Calculated properties

Q: What does scalar-relativistic r2SCAN give for an isolated pair of neutral C and Y atoms (lowest electronic state found, relative to the separate atoms) (remark: not checked against measurements)?
A: The two-body interaction energy at 0.4 Å separation is 968.2 eV, the two-body interaction energy at 0.45 Å separation is 701.1 eV, the two-body interaction energy at 0.5 Å separation is 520.7 eV, the two-body interaction energy at 0.6 Å separation is 304.4 eV, the two-body interaction energy at 0.7 Å separation is 183.4 eV and the two-body interaction energy at 0.8 Å separation is 109.5 eV.

Q: What does scalar-relativistic LDA give for a pair of neutral Cl and I atoms in vacuum (lowest state found, referenced to the free atoms) (remark: not checked against measurements)?
A: The two-body interaction energy at 2 Å separation is -2.089 eV and the two-body interaction energy at 2.2 Å separation is -3.199 eV.

Task: estimate the scalar-relativistic r2SCAN result for a pair of neutral Na and Sb atoms in vacuum (lowest state found, referenced to the free atoms) (remark: not checked against measurements).
Answer: two-body interaction energy at 0.2 Å separation 10069.6 eV, two-body interaction energy at 0.25 Å separation 6199.9 eV, two-body interaction energy at 0.3 Å separation 4106.4 eV, two-body interaction energy at 0.35 Å separation 2864.9 eV, two-body interaction energy at 0.4 Å separation 2041.9 eV and two-body interaction energy at 0.45 Å separation 1472.1 eV

Task: estimate the scalar-relativistic Hartree-Fock result for a pair of neutral Cd and La atoms in vacuum (lowest state found, referenced to the free atoms) (remark: not checked against measurements).
Answer: two-body interaction energy at 1.4 Å separation 59.40 eV, two-body interaction energy at 1.5 Å separation 41.90 eV, two-body interaction energy at 1.6 Å separation 29.99 eV, two-body interaction energy at 1.8 Å separation 15.94 eV, two-body interaction energy at 2 Å separation 8.755 eV and two-body interaction energy at 2.2 Å separation 4.780 eV